First-principles data

Task: estimate the DFT-PBEsol result for a neutral Zn vacancy defect (site 1 of 4) in MgZn2O3 in No. 8 (36 atoms per supercell).
Answer: cell spin magnetic moment 2 Bohr magnetons and largest on-site spin moment 0.249 Bohr magnetons

Q: What does hybrid DFT (HSE06) give for P substituting for Te (next to 1 Mg and 3 Zn) in MgZn2Te3 in P3m1 (8.33% P) (remark: doubtful)?
A: The cell spin magnetic moment is 0.495 Bohr magnetons and the largest on-site spin moment is 0.043 Bohr magnetons.

Q: What does DFT (LDA) give for a neutral Cd vacancy defect in Cd2Sn3O8 in No. 12 (26 atoms per supercell)?
A: The cell spin magnetic moment is 2 Bohr magnetons and the largest on-site spin moment is 0.397 Bohr magnetons.

Task: estimate the DFT-PBEsol result for Nb replacing Cr in MgCrO4 (magnesium chromate(VI)) in No. 63 (16.7% Nb-doped).
Answer: cell spin magnetic moment 0.992 Bohr magnetons and largest on-site spin moment 0.202 Bohr magnetons